| Compound | System | Functional | Remark | Change in adsorption energy from the clean surface (positive if weaker) [eV] |
|---|---|---|---|---|
| chd adsorbed on Rh(111) precovered with 1.9 acac per nm² | 1.57 nm² cell, acac: acetylacetonate, chd: 1,3-cyclohexadiene | RPBE//rev-vdW-DF2 | the same calculation in rev-vdW-DF2 missed its lab check on clean surfaces; the clean surface's cell may differ in width | 0.91 |
| Ru(tmm)(CO)3 adsorbed on Ru(0001) precovered with 3.1 tmm per nm² | 1.59 nm² cell, tmm: trimethylenemethane | rev-vdW-DF2 | this method missed its lab check on clean surfaces; an adsorbed state may be short-lived; it binds differently on the clean surface | 2.93 |
| MoF6(ads) on C2H5-precovered Mo(110) with a C2H5 areal density of 3.6 × 10^14 cm⁻² | cell cross-section 1.12 nm^2 | rev-vdW-DF2 | this method missed its lab check on clean surfaces; the layer rearranges into a higher form than its reference, and a lower one may exist; it binds differently on the clean surface | -0.46 |
| MeCp adsorbed on Ir(111) precovered with 5.6 CO per nm² | cell cross-section 1.61 nm^2 | r2SCAN+rVV10//rev-vdW-DF2 | the same calculation in rev-vdW-DF2 missed its lab check on clean surfaces; the clean surface's cell may differ in width | 0.31 |
| Ni(CH2CHCH2)Cp adsorbed on Ni/Si-terminated NiSi(111) precovered with 13.0 Si per nm² | 1.16 nm² cell | r2SCAN+rVV10//rev-vdW-DF2 | the same calculation in rev-vdW-DF2 missed its lab check on clean surfaces; it binds differently on the clean surface | 1.55 |
| Al(C2H5)3 on the Al/Ni-terminated (110) facet of NiAl after preadsorption of 1.8 Cp rings per nm² | cell cross-section 1.64 nm^2 | RPBE//rev-vdW-DF2 | the same calculation in rev-vdW-DF2 missed its lab check on clean surfaces; the clean surface's cell may differ in width | 0.37 |